1. glassy InGaZnO$_{4}$, Zn atom (bonded to 4 O; 3.46 Å from the defect) at an O vacancy holding two H (charge +2; as one H on metal and a hydroxyl; the missing O was bonded to 3 In; nearest metals In at 2.0 Å, In at 2.1 Å, In at 2.3 Å, Zn at 3.1 Å and In at 3.2 Å): r²SCAN (remark: not checked against measurements; a learned potential made the glass; without the cell's charged background, about 0.2 eV higher per unit of positive charge; with the core hole its sign may differ) initial-state chemical shift of the Zn 1s binding energy from its mean in the defect-free film 0.40 eV, initial-state Zn 1s core-level binding energy shift relative to the same atom in the defect-free structure -0.08 eV